Computed values

Q: What does PBEsol give for the band of the O-H stretch of weakly hydrogen-bonded OH bonded to Si (the higher in wavenumber of 2 such; one mode per cell) at the reacting site before the step Hf-O-H* + AlMe3 → Hf-O-AlMe2* + CH4 (earlier: HfCl4 binds at O-H and loses Cl as HCl, then H2O replaces the grafted group's Cl with OH, releasing HCl (three times)) on hydroxylated α-cristobalite SiO2(101) (single silanols, 4.9 OH/nm²) (A_cell = 1.6 nm²) (remark: such values missed their lab check in r2SCAN+rVV10)?
A: The harmonic frequency ω is 3617 cm⁻¹.

Task: estimate the PBEsol result for the band of the symmetric N-H stretch of NH2 bonded to Si (one mode per cell) at the reacting site after the step Ru(chd)(CO)3 → Ru(chd)(CO)2* + CO (chd = 1,3-cyclohexadiene) on β-Si3N4(0001) with 6.0 NH2 and 6.0 NH per nm² (1.5 nm² cell) (remark: such values missed their lab check in r2SCAN+rVV10; the product may have lower forms).
Answer: harmonic frequency ω 3393 cm⁻¹

Q: What does r2SCAN+rVV10 give for the band of the O-H stretch of OH bonded to Ga and In (one mode per cell) at the reacting site before the step O-SiH2(NEt2)* + H2O → O-SiH2(OH)* + HNEt2 (earlier: SiH2(NEt2)2 binds at O-H and loses NEt2 as HNEt2) on amorphous InGaZnO4 surface model (OH coverage = 6.9 nm⁻²) (A_cell = 1.2 nm²) (remark: such values missed their lab check in r2SCAN+rVV10; one small patch, and a learned potential made the glass)?
A: The harmonic frequency ω is 3811 cm⁻¹, the Morse estimate of the anharmonic vibrational wave number is 3624 cm⁻¹ and the harmonic wavenumber with deuterium substituted for hydrogen is 2775 cm⁻¹.

Task: estimate the r2SCAN result for the C_{O}-C_{O} complex in o-hafnium oxide (space group Pca2_1) (charge -1, at a 4-fold site of O, C1 symmetry, local vibrational mode: the highest of 2, mainly a stretch of C-C) (remark: its lab check passed, but had no case like this).
Answer: harmonic frequency ω 1056 cm⁻¹ and harmonic vibrational frequency with carbon-13 substituted for both of the defect's carbon-12 atoms 1015 cm⁻¹

Q: What does rev-vdW-DF2 give for the band of the Ge-H stretch of GeH bonded to Ge and two Si (one mode per cell) at the reacting site after the step BH3(g) → BH2* + H* (at two bonded surface atoms (bare Ge and bare Ge)) on Si(110) slab with H atoms on the remaining surface sites (A_cell = 1.3 nm²) (remark: the product may have lower forms)?
A: The harmonic frequency ω is 1976 cm⁻¹.

Q: What does rev-vdW-DF2 give for the band of the C-H stretch of CH bonded to two C and W (the 2nd highest in wavenumber of 3 such; one mode per cell) at the reacting site after the step aniline → NHPh* + H* (aniline dissociates at a bond to H) on clean (110) surface of tungsten (A_cell = 1.1 nm²) (remark: such values missed their lab check in r2SCAN+rVV10; the product may have lower forms)?
A: The harmonic frequency ω is 3032 cm⁻¹.

Task: estimate the rev-vdW-DF2 result for the band of the scissor of CH2 bonded to two C (mixed with the antisymmetric deformation of CH3 bonded to C; one mode per cell) at the reacting site after the step O-H* + Si(nPr)Cl3 → O-Si(nPr)Cl2* + HCl on hydroxylated α-Al2O3(0001) (15.3 bridging OH/nm²) (A_cell = 1.4 nm²) (remark: such values missed their lab check in r2SCAN+rVV10; the product may have lower forms).
Answer: harmonic frequency ω 1457 cm⁻¹

Task: estimate the r2SCAN result for the F_{i}-Be_{Si} complex in 4H-silicon carbide (space group P6_3mc) (4H polytype, charge -1, C1 symmetry, local vibrational mode: the 4th highest of 5, mostly of atoms other than the defect's F and Be, in a phonon gap) (remark: its lab check passed, but had no case like this).
Answer: harmonic frequency ω 704 cm⁻¹ and harmonic frequency with ¹³C replacing one ¹²C atom 1.84 Å from the defect's Be 693 cm⁻¹